Compound  Symmetry  Case  Method  V/N [A^3/atom]
Cs3 La3 S4 Te2  P1  -  TM  35.8
La2Ga2AlAs5  I-4m2  -  DFT-PBEsol  28.3
CuHg2GaTeS3  Cm  -  optPBE-vdW  25.4
Ag2ScInBr6  R3  -  DFT-r2SCAN  30.0
Ti3NiPd2Ge3  Amm2  +3% uniaxial strain along [100]  MACE-MPA-0 (machine-learned potential)  15.2
As3 N1 Y4  Pm-3m  -  optB86b-vdW  22.1
Cd1 Na1 P1  P6₃/mmc  -  DFT-r2SCAN  22.4
Au3 Pd1  Fmmm  -  PET-OMat-S (machine-learned potential)  17.2